DFT results

1. single Re atom on Se-deficient freestanding monolayer InSe, one Se atom removed from the top surface, adsorbed from above: r²SCAN+rVV10 (remark: this method missed its lab check) out-of-plane position relative to the sheet center plane 2.70 Å
2. single Nb atom on suspended single-layer 1H-MoTe2 with one V_Te in the top face, adsorption site on approach from below: r²SCAN+rVV10 (remark: this method missed its lab check) out-of-plane position relative to the sheet center plane -3.31 Å